Simulation summary

Formula & Case & Theory & m(H) within the atomic spheres at t = 1.72 fs [μB] & m(H) within the atomic spheres at t = 3.96 fs [μB] & m(H) within the atomic spheres at t = 8.47 fs [μB] & m(H) within the atomic spheres at t = 14.99 fs [μB] & m(H) within the atomic spheres at t = 22.67 fs [μB] \\
\hline
Ge(100)-(2×1) in the aligned arrangement of OH and H, one of each per dimer, the OH all on the same side of the row & recoil ejection of H from the surface, single recoil event of 5.664 eV, outermost H knocked outward at 0° to the surface normal, 1 H-O bond to the substrate, 1.28 nm² supercell at 0 K & r²SCAN molecular dynamics & 0.00 & 0.00 & 0.33 & 0.38 & 0.38 \\